Relaxed structures from a DFT study of interstitial Cu at the threading edge (a-type) dislocation in GaN (P63mc)

They can include metastable forms and reference structures, such as a clean host or a free molecule. Learned potentials proposed many of the starting structures, and made any amorphous part.

The defect in the dipole's cell (CuGa340N340, charge -1), relaxed in r2SCAN:
681
Lattice="27.1075 0 -0.0001 1.6682 27.6389 -0.0003 0 0 10.3674" pbc="T T T"
Ga 19.432 0.17 0.003
Ga 22.789 0.172 -0.001
Ga 16.038 0.343 0.008
Ga 2.512 0.543 0
Ga 12.648 0.54 0.004
Ga 5.908 0.701 0.001
Ga 9.266 0.704 0.003
Ga 17.812 2.941 0.001
Ga 21.123 2.883 -0.001
Ga 14.455 3.103 0.002
Ga 4.133 3.289 -0.001
Ga 11.05 3.312 0.001
Ga 7.595 3.469 0.002
Ga 18.038 8.439 0
Ga 21.159 8.379 0
Ga 24.29 8.402 -0.001
Ga 27.401 8.513 -0.001
Ga 14.955 8.577 0
Ga 3.33 8.72 -0.001
Ga 19.642 11.19 0.001
Ga 22.708 11.158 -0.001
Ga 25.768 11.24 -0.001
Ga 16.61 11.328 0
Ga 18.172 14.073 0
Ga 22.712 16.636 0.007
Ga 19.71 16.773 0.006
Ga 13.769 17.242 0.001
Ga 7.646 17.402 -0.001
Ga 10.725 17.37 0.001
Ga 18.42 19.776 0.013
Ga 15.402 19.974 0.003
Ga 12.321 20.107 0.003
Ga 9.202 20.167 0.001
Ga 17.285 22.638 0.016
Ga 14.061 22.802 0.002
Ga 10.837 22.896 0.001
Ga 22.761 25.019 0.014
Ga 19.272 25.233 0.034
Ga 15.89 25.415 0.006
Ga 9.244 25.639 0
Ga 12.55 25.576 0.002
Ga 21.274 19.26 0.087
Ga 20.414 22.52 0.053
N 18.037 8.448 1.95
N 21.16 8.383 1.949
N 24.292 8.407 1.948
N 27.404 8.523 1.946
N 14.948 8.592 1.948
N 3.336 8.739 1.939
N 11.934 8.807 1.937
N 6.163 9.147 1.893
N 9.119 9.193 1.887
N 19.647 11.204 1.942
N 22.707 11.17 1.94
N 16.617 11.347 1.943
N 25.759 11.255 1.939
N 1.657 11.459 1.937
N 13.626 11.55 1.94
N 4.59 11.773 1.924
N 10.693 11.827 1.923
N 7.636 11.921 1.919
N 21.188 13.953 1.929
N 24.216 13.982 1.929
N 18.185 14.097 1.937
N 27.206 14.183 1.931
N 15.205 14.309 1.94
N 3.063 14.458 1.932
N 12.229 14.527 1.936
N 6.101 14.624 1.932
N 9.182 14.644 1.933
N 22.707 16.69 1.923
N 19.726 16.825 1.932
N 25.67 16.883 1.914
N 16.769 17.066 1.936
N 1.525 17.171 1.931
N 4.562 17.343 1.936
N 13.774 17.26 1.941
N 7.643 17.412 1.939
N 10.727 17.383 1.941
N 21.29 19.533 1.878
N 24.103 19.544 1.867
N 18.398 19.808 1.935
N 27.021 19.877 1.921
N 15.387 19.989 1.942
N 2.966 20.054 1.935
N 12.314 20.115 1.946
N 6.073 20.151 1.942
N 9.2 20.171 1.945
N 20.445 22.464 1.887
N 24.988 22.481 1.898
N 28.257 22.693 1.933
N 4.385 22.832 1.946
N 19.438 0.142 1.972
N 22.789 0.141 1.969
N 16.038 0.317 1.972
N 26.208 0.318 1.961
N 2.512 0.511 1.962
N 12.644 0.514 1.968
N 5.906 0.682 1.969
N 9.262 0.687 1.971
N 17.814 2.921 1.966
N 21.124 2.866 1.964
N 24.441 2.908 1.963
N 0.713 3.057 1.962
N 14.452 3.079 1.967
N 4.132 3.256 1.968
N 11.047 3.282 1.97
N 7.593 3.461 1.982
N 19.516 5.626 1.959
N 22.764 5.613 1.958
N 16.255 5.717 1.962
N 26.036 5.681 1.959
N 2.258 5.838 1.963
N 12.941 5.887 1.965
N 5.677 6.11 1.975
N 9.526 6.163 1.975
N 17.267 22.63 1.954
N 14.045 22.797 1.953
N 7.612 22.902 1.951
N 10.83 22.891 1.954
N 22.784 24.966 1.986
N 19.269 25.202 1.991
N 26.287 25.215 1.958
N 2.585 25.421 1.954
N 15.879 25.396 1.964
N 5.933 25.572 1.958
N 9.24 25.624 1.962
N 12.542 25.562 1.963
Ga 19.46 1.995 2.595
Ga 22.783 1.996 2.592
Ga 16.099 2.149 2.598
Ga 26.16 2.152 2.592
Ga 2.461 2.345 2.595
Ga 12.71 2.35 2.598
Ga 5.893 2.535 2.599
Ga 9.294 2.542 2.6
Ga 21.135 4.71 2.593
Ga 17.865 4.764 2.594
Ga 24.411 4.751 2.592
Ga 0.627 4.889 2.593
Ga 14.557 4.913 2.594
Ga 4.021 5.086 2.599
Ga 11.172 5.117 2.599
Ga 7.586 5.32 2.637
Ga 19.578 7.468 2.594
Ga 22.732 7.454 2.593
Ga 25.886 7.519 2.593
Ga 16.442 7.557 2.595
Ga 1.902 7.659 2.595
Ga 13.348 7.708 2.596
Ga 4.933 7.87 2.596
Ga 10.346 7.917 2.594
Ga 21.168 10.221 2.593
Ga 24.256 10.243 2.592
Ga 18.092 10.288 2.594
Ga 15.056 10.436 2.594
Ga 27.323 10.361 2.592
Ga 3.228 10.576 2.589
Ga 12.063 10.645 2.59
Ga 6.148 10.94 2.589
Ga 9.146 10.976 2.588
Ga 19.651 13.036 2.591
Ga 22.707 12.999 2.589
Ga 25.761 13.086 2.588
Ga 16.637 13.189 2.592
Ga 1.658 13.297 2.586
Ga 13.652 13.395 2.59
Ga 4.623 13.585 2.59
Ga 10.679 13.636 2.591
Ga 7.647 13.718 2.591
Ga 21.179 15.773 2.586
Ga 24.23 15.798 2.588
Ga 18.188 15.936 2.594
Ga 27.226 16.013 2.581
Ga 15.219 16.155 2.59
Ga 3.088 16.285 2.587
Ga 6.119 16.44 2.59
Ga 12.223 16.354 2.592
Ga 9.181 16.461 2.592
Ga 22.657 18.503 2.59
Ga 19.798 18.681 2.607
Ga 25.649 18.694 2.567
Ga 16.847 18.914 2.59
Ga 1.49 19.005 2.582
Ga 13.823 19.096 2.593
Ga 4.544 19.171 2.587
Ga 7.643 19.238 2.59
Ga 10.747 19.211 2.592
Ga 18.865 21.61 2.586
Ga 26.731 21.691 2.565
Ga 15.618 21.814 2.588
Ga 2.81 21.878 2.577
Ga 12.417 21.946 2.589
Ga 6.018 21.98 2.585
Ga 9.22 22.003 2.589
Ga 20.936 24.128 2.625
Ga 24.61 24.279 2.584
Ga 17.52 24.442 2.592
Ga 28.047 24.508 2.581
Ga 14.175 24.626 2.59
Ga 4.295 24.661 2.584
Ga 7.599 24.737 2.589
Ga 10.879 24.725 2.59
Ga 22.769 26.852 2.595
Ga 19.364 27.018 2.607
Ga 26.206 27.049 2.587
Ga 2.517 27.249 2.589
Ga 15.967 27.224 2.596
Ga 5.909 27.411 2.591
Ga 12.59 27.401 2.594
Ga 9.254 27.468 2.593
Ga 7.654 8.436 2.718
Ga 23.815 21.209 2.685
N 16.451 7.55 4.54
N 19.581 7.465 4.542
N 22.732 7.454 4.541
N 25.881 7.519 4.538
N 1.887 7.653 4.534
N 13.371 7.693 4.534
N 4.904 7.847 4.524
N 10.385 7.888 4.522
N 7.661 8.146 4.512
N 21.168 10.209 4.535
N 24.261 10.232 4.534
N 18.088 10.272 4.536
N 27.331 10.347 4.532
N 15.051 10.415 4.535
N 3.241 10.556 4.528
N 12.057 10.623 4.529
N 6.166 10.895 4.507
N 9.134 10.935 4.504
N 19.644 13.015 4.529
N 22.711 12.982 4.526
N 25.772 13.071 4.526
N 16.625 13.164 4.532
N 1.681 13.273 4.526
N 13.636 13.368 4.532
N 4.643 13.559 4.521
N 10.665 13.61 4.523
N 7.651 13.695 4.518
N 21.178 15.747 4.513
N 24.232 15.793 4.516
N 18.18 15.91 4.529
N 27.247 15.987 4.518
N 15.203 16.126 4.533
N 3.107 16.262 4.525
N 12.209 16.332 4.532
N 6.128 16.423 4.527
N 9.177 16.445 4.529
N 22.641 18.512 4.507
N 19.789 18.639 4.53
N 25.666 18.673 4.492
N 16.825 18.879 4.53
N 1.502 18.985 4.523
N 13.81 19.077 4.537
N 4.551 19.158 4.531
N 7.643 19.229 4.535
N 10.74 19.199 4.537
N 23.744 21.294 4.506
N 18.743 21.612 4.536
N 26.759 21.698 4.521
N 15.586 21.814 4.546
N 2.825 21.881 4.534
N 12.406 21.946 4.546
N 6.022 21.984 4.541
N 9.217 22.005 4.544
N 28.053 24.536 4.546
N 4.297 24.683 4.548
N 19.458 2.015 4.561
N 22.787 2.02 4.557
N 16.103 2.168 4.56
N 26.165 2.189 4.553
N 2.463 2.381 4.557
N 12.709 2.382 4.562
N 5.894 2.56 4.568
N 9.291 2.565 4.57
N 21.136 4.722 4.551
N 17.868 4.777 4.553
N 24.411 4.769 4.55
N 0.624 4.915 4.551
N 14.565 4.928 4.554
N 4.018 5.115 4.56
N 11.177 5.142 4.562
N 7.589 5.33 4.594
N 20.98 24.123 4.597
N 24.632 24.317 4.551
N 17.514 24.48 4.558
N 14.17 24.648 4.555
N 10.876 24.741 4.553
N 7.599 24.753 4.55
N 22.776 26.874 4.569
N 19.376 27.022 4.572
N 26.214 27.093 4.552
N 2.521 27.287 4.551
N 15.964 27.259 4.56
N 5.912 27.439 4.556
N 12.586 27.428 4.56
N 9.253 27.49 4.559
Ga 24.083 19.549 5.135
Ga 25.023 22.489 5.138
Ga 19.433 0.152 5.186
Ga 22.785 0.161 5.18
Ga 16.051 0.32 5.188
Ga 26.209 0.355 5.182
Ga 2.514 0.546 5.183
Ga 12.65 0.539 5.187
Ga 5.909 0.703 5.185
Ga 9.266 0.705 5.186
Ga 17.814 2.935 5.184
Ga 21.122 2.879 5.183
Ga 24.44 2.93 5.181
Ga 0.712 3.089 5.182
Ga 14.459 3.096 5.184
Ga 4.133 3.29 5.183
Ga 11.051 3.312 5.184
Ga 7.596 3.469 5.185
Ga 19.517 5.632 5.182
Ga 22.762 5.621 5.181
Ga 16.261 5.723 5.18
Ga 26.031 5.694 5.179
Ga 2.251 5.853 5.176
Ga 12.952 5.894 5.175
Ga 5.681 6.134 5.172
Ga 9.526 6.193 5.17
Ga 18.039 8.441 5.184
Ga 21.159 8.38 5.183
Ga 24.289 8.404 5.182
Ga 27.399 8.515 5.183
Ga 14.956 8.578 5.184
Ga 3.33 8.72 5.183
Ga 11.947 8.784 5.181
Ga 6.2 9.092 5.163
Ga 9.095 9.139 5.159
Ga 19.644 11.196 5.183
Ga 22.707 11.165 5.182
Ga 25.764 11.247 5.181
Ga 16.613 11.332 5.183
Ga 1.668 11.44 5.18
Ga 13.622 11.529 5.181
Ga 4.612 11.745 5.176
Ga 10.679 11.8 5.177
Ga 7.641 11.897 5.175
Ga 21.185 13.952 5.18
Ga 24.215 13.984 5.177
Ga 18.181 14.09 5.181
Ga 27.221 14.163 5.177
Ga 15.196 14.289 5.181
Ga 3.082 14.436 5.178
Ga 12.218 14.506 5.182
Ga 6.112 14.607 5.18
Ga 9.18 14.629 5.181
Ga 22.679 16.729 5.161
Ga 19.74 16.845 5.17
Ga 25.676 16.87 5.168
Ga 16.77 17.048 5.18
Ga 1.536 17.15 5.173
Ga 13.772 17.242 5.183
Ga 4.571 17.329 5.18
Ga 7.647 17.402 5.182
Ga 10.726 17.37 5.184
Ga 18.417 19.795 5.161
Ga 21.282 19.772 5.204
Ga 27.01 19.862 5.159
Ga 2.965 20.045 5.176
Ga 15.399 19.977 5.183
Ga 6.075 20.147 5.181
Ga 12.319 20.107 5.185
Ga 9.203 20.167 5.184
Ga 20.642 22.137 5.216
Ga 17.274 22.638 5.171
Ga 28.27 22.703 5.165
Ga 4.391 22.843 5.177
Ga 14.049 22.803 5.183
Ga 7.616 22.911 5.182
Ga 10.834 22.897 5.184
Ga 22.757 24.968 5.184
Ga 19.311 25.14 5.186
Ga 26.285 25.256 5.177
Ga 15.893 25.416 5.187
Ga 2.585 25.453 5.179
Ga 5.935 25.594 5.181
Ga 9.244 25.641 5.184
Ga 12.549 25.578 5.185
N 26.21 0.32 7.145
N 2.513 0.513 7.146
N 17.815 2.92 7.15
N 21.124 2.866 7.147
N 24.442 2.909 7.146
N 0.714 3.058 7.146
N 14.452 3.078 7.15
N 19.516 5.625 7.143
N 22.764 5.612 7.141
N 16.255 5.716 7.145
N 26.036 5.68 7.142
N 2.258 5.838 7.146
N 12.941 5.887 7.148
N 18.036 8.447 7.133
N 21.16 8.382 7.133
N 24.292 8.405 7.132
N 27.405 8.522 7.13
N 14.948 8.592 7.132
N 3.337 8.738 7.122
N 11.934 8.807 7.121
N 6.164 9.147 7.076
N 9.119 9.193 7.071
N 19.647 11.202 7.125
N 22.708 11.168 7.123
N 16.618 11.347 7.126
N 25.761 11.252 7.121
N 1.659 11.457 7.121
N 13.626 11.551 7.123
N 4.59 11.772 7.107
N 10.693 11.827 7.107
N 7.636 11.921 7.102
N 21.189 13.948 7.114
N 24.219 13.973 7.11
N 18.187 14.097 7.12
N 27.21 14.176 7.115
N 15.206 14.31 7.124
N 3.064 14.457 7.116
N 12.229 14.527 7.119
N 6.102 14.623 7.115
N 9.183 14.644 7.116
N 22.711 16.664 7.081
N 19.736 16.821 7.105
N 25.682 16.869 7.102
N 16.772 17.068 7.123
N 1.53 17.168 7.114
N 4.565 17.343 7.12
N 13.775 17.26 7.124
N 7.645 17.412 7.123
N 10.729 17.383 7.124
N 24.146 19.494 7.05
N 18.401 19.81 7.107
N 27.037 19.877 7.103
N 15.389 19.991 7.126
N 2.975 20.055 7.118
N 12.315 20.115 7.13
N 6.077 20.151 7.126
N 9.202 20.171 7.129
N 25.069 22.502 7.096
N 17.252 22.643 7.134
N 28.282 22.698 7.121
N 4.393 22.834 7.131
N 14.041 22.8 7.139
N 7.615 22.903 7.136
N 10.83 22.891 7.138
N 26.291 25.223 7.143
N 2.588 25.424 7.139
N 15.878 25.399 7.149
N 5.934 25.573 7.142
N 9.241 25.625 7.146
N 12.542 25.563 7.147
N 19.438 0.141 7.157
N 22.79 0.143 7.151
N 16.037 0.316 7.153
N 12.644 0.515 7.152
N 5.907 0.683 7.153
N 9.262 0.687 7.155
N 4.133 3.256 7.151
N 11.047 3.283 7.154
N 7.593 3.461 7.166
N 5.678 6.109 7.158
N 9.526 6.163 7.158
N 21.327 19.564 7.177
N 20.487 22.44 7.213
N 22.783 24.968 7.163
N 19.266 25.197 7.151
Ga 22.692 18.45 7.728
Ga 19.796 18.657 7.732
Ga 18.798 21.619 7.737
Ga 19.46 1.996 7.777
Ga 22.783 1.998 7.774
Ga 16.098 2.15 7.779
Ga 26.161 2.154 7.776
Ga 2.461 2.345 7.779
Ga 12.71 2.351 7.782
Ga 5.893 2.535 7.783
Ga 9.294 2.542 7.784
Ga 21.135 4.71 7.776
Ga 17.865 4.764 7.777
Ga 24.411 4.752 7.775
Ga 0.628 4.89 7.777
Ga 14.556 4.913 7.777
Ga 4.022 5.086 7.783
Ga 11.172 5.117 7.782
Ga 7.585 5.32 7.82
Ga 19.578 7.468 7.778
Ga 22.732 7.454 7.777
Ga 25.887 7.519 7.777
Ga 16.442 7.556 7.778
Ga 1.903 7.659 7.779
Ga 13.348 7.708 7.779
Ga 4.934 7.87 7.78
Ga 10.346 7.917 7.778
Ga 21.168 10.219 7.776
Ga 24.257 10.242 7.775
Ga 18.091 10.288 7.777
Ga 15.056 10.436 7.777
Ga 27.324 10.359 7.775
Ga 3.23 10.575 7.773
Ga 12.063 10.646 7.773
Ga 6.149 10.94 7.773
Ga 9.146 10.976 7.772
Ga 19.65 13.034 7.772
Ga 22.708 12.995 7.77
Ga 25.764 13.08 7.77
Ga 16.638 13.189 7.773
Ga 1.662 13.293 7.77
Ga 13.653 13.395 7.773
Ga 4.625 13.585 7.773
Ga 10.68 13.636 7.775
Ga 7.648 13.718 7.774
Ga 21.184 15.766 7.763
Ga 24.236 15.786 7.759
Ga 18.192 15.935 7.764
Ga 27.236 16.003 7.765
Ga 15.22 16.156 7.772
Ga 3.092 16.284 7.77
Ga 6.121 16.44 7.774
Ga 12.224 16.354 7.775
Ga 9.182 16.461 7.776
Ga 25.685 18.675 7.757
Ga 16.85 18.916 7.768
Ga 1.503 19.003 7.763
Ga 13.824 19.096 7.774
Ga 4.549 19.17 7.771
Ga 7.645 19.238 7.774
Ga 10.748 19.211 7.775
Ga 23.906 21.196 7.768
Ga 26.77 21.691 7.758
Ga 15.609 21.816 7.767
Ga 2.823 21.879 7.765
Ga 12.415 21.946 7.773
Ga 6.022 21.981 7.77
Ga 9.221 22.003 7.773
Ga 20.915 24.201 7.771
Ga 24.613 24.287 7.765
Ga 17.517 24.452 7.771
Ga 28.05 24.513 7.763
Ga 14.173 24.628 7.773
Ga 4.296 24.663 7.768
Ga 7.599 24.738 7.772
Ga 10.879 24.726 7.774
Ga 22.775 26.857 7.771
Ga 19.36 27.02 7.773
Ga 26.208 27.053 7.772
Ga 15.965 27.226 7.779
Ga 2.518 27.251 7.773
Ga 5.91 27.412 7.775
Ga 12.59 27.402 7.778
Ga 9.254 27.468 7.777
Ga 7.655 8.436 7.902
Cu 21.572 21.239 8.302
N 23.519 21.278 9.613
N 19.458 2.026 9.743
N 22.789 2.026 9.74
N 16.097 2.182 9.742
N 26.164 2.186 9.737
N 2.462 2.378 9.741
N 12.708 2.382 9.746
N 21.137 4.725 9.735
N 17.867 4.781 9.736
N 24.413 4.77 9.734
N 0.624 4.913 9.734
N 14.562 4.933 9.737
N 4.018 5.114 9.744
N 11.176 5.142 9.746
N 19.581 7.466 9.725
N 22.733 7.454 9.725
N 25.882 7.518 9.722
N 16.45 7.55 9.724
N 1.888 7.652 9.717
N 13.369 7.694 9.718
N 4.904 7.847 9.708
N 10.385 7.888 9.706
N 7.661 8.146 9.696
N 21.167 10.206 9.718
N 24.263 10.229 9.717
N 18.086 10.269 9.719
N 27.334 10.343 9.715
N 15.049 10.413 9.718
N 3.242 10.557 9.712
N 12.056 10.624 9.712
N 6.166 10.896 9.691
N 9.134 10.935 9.688
N 19.639 13.007 9.711
N 22.714 12.974 9.709
N 25.782 13.06 9.708
N 16.618 13.158 9.714
N 1.681 13.275 9.711
N 13.634 13.369 9.715
N 4.643 13.56 9.705
N 10.665 13.611 9.706
N 7.65 13.696 9.702
N 21.177 15.73 9.699
N 24.256 15.759 9.692
N 18.161 15.891 9.704
N 27.246 15.993 9.703
N 15.2 16.127 9.715
N 3.106 16.265 9.709
N 12.208 16.333 9.715
N 6.127 16.424 9.711
N 9.176 16.445 9.713
N 22.721 18.392 9.65
N 19.726 18.579 9.668
N 25.643 18.691 9.685
N 16.835 18.886 9.713
N 1.49 18.989 9.706
N 13.814 19.078 9.72
N 4.545 19.16 9.715
N 7.641 19.23 9.719
N 10.741 19.2 9.721
N 18.817 21.589 9.712
N 26.668 21.69 9.714
N 15.617 21.812 9.728
N 2.794 21.88 9.722
N 12.416 21.946 9.73
N 6.012 21.984 9.726
N 9.218 22.005 9.728
N 20.955 24.281 9.747
N 24.597 24.311 9.733
N 17.524 24.476 9.744
N 28.039 24.529 9.728
N 14.173 24.645 9.738
N 4.291 24.68 9.731
N 10.877 24.74 9.736
N 7.597 24.752 9.734
N 22.778 26.9 9.749
N 19.362 27.065 9.744
N 26.208 27.086 9.738
N 2.518 27.282 9.736
N 15.964 27.259 9.744
N 5.911 27.437 9.74
N 12.586 27.426 9.744
N 9.253 27.489 9.742
N 5.894 2.559 9.752
N 9.291 2.565 9.753
N 7.589 5.33 9.778
Ga 6.199 9.092 10.347
Ga 9.095 9.139 10.343
Ga 24.048 19.555 10.321
Ga 24.889 22.47 10.316
Ga 26.206 0.35 10.366
Ga 24.442 2.933 10.365
Ga 0.712 3.087 10.366
Ga 19.517 5.633 10.366
Ga 22.763 5.622 10.365
Ga 16.26 5.725 10.364
Ga 26.032 5.693 10.363
Ga 2.251 5.852 10.36
Ga 12.95 5.896 10.359
Ga 5.681 6.133 10.356
Ga 9.525 6.193 10.354
Ga 11.946 8.785 10.365
Ga 1.669 11.441 10.364
Ga 13.62 11.53 10.365
Ga 4.613 11.746 10.36
Ga 10.678 11.8 10.361
Ga 7.64 11.898 10.359
Ga 21.182 13.931 10.365
Ga 24.227 13.959 10.365
Ga 27.221 14.166 10.361
Ga 15.194 14.288 10.365
Ga 3.082 14.437 10.362
Ga 12.217 14.507 10.366
Ga 6.112 14.608 10.364
Ga 9.18 14.629 10.365
Ga 25.672 16.874 10.352
Ga 16.764 17.047 10.364
Ga 1.536 17.152 10.359
Ga 4.57 17.33 10.364
Ga 26.998 19.861 10.352
Ga 2.957 20.044 10.362
Ga 6.072 20.147 10.366
Ga 28.222 22.695 10.35
Ga 4.375 22.841 10.361
Ga 7.612 22.91 10.366
Ga 26.272 25.244 10.362
Ga 2.577 25.446 10.363
Ga 5.932 25.591 10.365
